First-principles data

The (10-10) surface of HfPdIn (space group P-62m) (6.6 Å film) was studied in DFT-HSE06 (remark: doubtful: it includes the strain energy of another functional's geometry), where its surface formation energy equals 1.83 J m⁻².
Within PET-OMat-S (machine-learned potential), the (110) surface plane of tetragonal MoGaO4 (space group I4_1md, no. 109) (slab thickness = 6.9 Å) is found to have a surface formation energy of 0.95 J m⁻².
Within DFT-PBEsol, the (10-11) surface plane of rhombohedral Ru2Pt3 (space group R-3m, no. 166) (slab thickness = 7.0 Å) is found to have a surface formation energy of 2.62 J m⁻².
The (11-20) surface plane of rhombohedral ordered BaS0.25Se0.75 (space group R-3m, no. 166) (slab thickness = 11.5 Å) was studied in DFT-r2SCAN, where its surface formation energy equals 0.70 J m⁻².
The (101) surface plane of tetragonal Y5PtZn4 (space group P4/mmm, no. 123) (slab thickness = 3.5 Å) was studied in HSEsol (remark: doubtful: it includes the strain energy of another functional's geometry), where its surface formation energy equals 1.44 J m⁻².
Within DFT-r2SCAN, the (001) surface plane of monoclinic NaSO2 (space group P2/c, no. 13) (slab thickness = 8.6 Å) (remark: doubtful: it includes the strain energy of another functional's geometry) is found to have a surface formation energy of 0.52 J m⁻².
The (110) surface plane of tetragonal Pt2Ni3 (space group I4/mmm, no. 139) (slab thickness = 7.6 Å) was studied in MEAM (force field), where its surface formation energy equals 1.96 J m⁻².
Within DFT-r2SCAN, the (11-20) surface of BiSF (space group P63mc) (8.1 Å film) is found to have a surface formation energy of 0.42 J m⁻².